Calculated properties

α-cristobalite SiO2(101) with 4.9 single silanols per nm², band of the O-H stretch of OH bonded to Hf and Si (one mode per cell) at the reacting site before the step Hf-O-H* + AlMe3 → Hf-O-AlMe2* + CH4 (earlier: HfCl4 binds at O-H and loses Cl as HCl, then H2O replaces the grafted group's Cl with OH, releasing HCl (three times)), 1.6 nm² cell
functional: PBEsol
remark: such values missed their lab check in r2SCAN+rVV10
harmonic wavenumber: 3541 cm-1